| formula | symmetry | case | functional | remark | A_iso(²⁹Si) [MHz] | anisotropic part b of the silicon-29 hyperfine interaction (where A∥ = a + 2b) [MHz] |
|---|---|---|---|---|---|---|
| Si | - | substitutional gold impurity (Au_Si), charge +1, spin 1, about Cs symmetry, nucleus: Si with 4 Si at 2.35 to 2.36 Å, 5.94 Å from the atom with the most spin, mean of 2 alike | PBEsol on HSE06 geometries | the ground state is unsure; the isotropic part lacks core polarization | -8.58 | -2.16 |
| 4H-SiC | P63mc, #186 | defect pair of boron on the silicon site and a carbon monovacancy (B_Si–V_C), 4H polytype, charge 0, spin 1/2, on the hexagonal site of C and the quasi-cubic site of Si, about Cs symmetry, nucleus: Si with 3 C at 1.88 Å, with the most spin | r2SCAN on HSE06 geometries | the isotropic part lacks core polarization | -437 | -51.4 |
| quartz (SiO2) | P3221, #154 | defect pair of germanium on the silicon site and nitrogen on the oxygen site (Ge_Si–N_O), charge 0, spin 1/2, about C1 symmetry, nucleus: Si with 3 O at 1.60 to 1.61 Å and 1 N at 1.71 Å, 1.71 Å from the atom with the most spin | HSE | the isotropic part lacks core polarization | 38.1 | 0.69 |
| β-Si3N4 | P63/m | interstitial Si, charge +3, spin 1/2, about Cs symmetry, nucleus: Si with 4 N at 1.64 to 1.81 Å and 2 Si at 2.44 to 2.46 Å, part of the defect, 2.46 Å from the atom with the most spin | HSE | the isotropic part lacks core polarization | -3.52 | 0.23 |